* HfTiZnIn [P4mm], -1.2% biaxial strain in the (001) plane: r²SCAN density of states N(E) averaged over approximately EF ± 0.2 eV 0.921 states/eV per atom, average vF 2.818 10⁵ m/s, E_strain 2.260 meV per atom, mean in-plane stress σ∥ (positive = tensile) -1.820 GPa
* NaBeSb [P4/nmm]: HSE effective mass of electrons 0.32 m_0
* Ba4MgTe5 [I4/mmm]: r²SCAN theoretical energy band gap 1.63 eV
* ZnFeSe2 [P-4m2]: DFT-LDA (remark: not the ground state) density of states N(E) averaged over approximately EF ± 0.2 eV 0.973 states/eV per atom, average vF 1.166 10⁵ m/s, electron spin polarization in an energy window around EF -86.70 %, largest atomic spin magnetic moment 3.185 μB
* Sc3Co6AlIn2 [C2/m]: BEEF-vdW formation energy from the elements -0.27 eV/atom
* BaTaNO2 [P4mm]: GGA-PBEsol average volume per atom 13.9 Å3/atom
* Rb3K2AgSb2 [R-3m]: HSE formation energy from the elements -0.46 eV/atom
* Zn3PtSn8 [Pm-3m]: MACE-MPA-0 (machine-learned potential) (remark: without LO-TO splitting) highest-frequency Γ mode without LO–TO splitting 129 cm-1
* LaCu4Ag2 [I4/mmm]: r²SCAN calculated density 8.700 g/cm^3, average nearest-neighbor distance ⟨dNN⟩ 2.568 Å, cell length a 6.592 Å, unit-cell parameter c 5.349 Å, mean distance d_avg of the 9 nearest atoms from the Cu site 2.746 Å
* CuNbVO6 [P1]: GGA-PBEsol average bond length from Nb to its 5 closest atoms 1.929 Å
* YRh2PtB [P4/mmm], on the lattice of LaRh2PtB: HSE theoretical energy band gap 0.00 eV
* GdGa3O6 [R3]: GGA-PBEsol magnetic moment 0.70 μ_B/atom